Calculated properties

SevenNet-0 (machine-learned potential) predicts that In$_5$N$_2$PAs$_2$ (Imm2) has an incompressibility of 63 GPa.

MACE-MPA-0 (machine-learned potential) gives Ti3FeRh2 (P4/mmm) an incompressibility of 170 GPa.

PET-MAD-S 1.6+D3(BJ) (machine-learned potential) predicts that Sc$_2$CF$_2$ (P$\bar{3}$m1) has an incompressibility of 73 GPa.

DFT (PBEsol) predicts that Cs$_2$MgSnS$_4$ (I$\bar{4}$2m) has an incompressibility of 24 GPa.

MACE-MPA-0+D3(BJ) (machine-learned potential) gives SiGeBi$_2$Te$_6$ (P31m) an incompressibility of 29 GPa.

PET-MAD-S 1.6 (machine-learned potential) gives Ti$_9$Zn$_3$CN$_2$ (P$\bar{3}$m1) an incompressibility of 153 GPa.

DFT (PBEsol) predicts that Y$_5$GaAl$_4$ (P4/mmm) has an incompressibility of 69 GPa.

DFT (PBEsol) predicts that Cd$_3$Zn$_2$S$_3$Te$_2$ (I$\bar{4}$m2) has an incompressibility of 56 GPa.